DFT results

[r2SCAN meta-GGA] Fe4NiGe2 (space group R-3m): ρλ along the worst axis = 16.1 ×10⁻¹⁶ Ω m², current spin polarization = 61 %
[r2SCAN meta-GGA] Sc4PdGe3 (space group Pmm2): ρλ along the worst axis = 42.8 ×10⁻¹⁶ Ω m²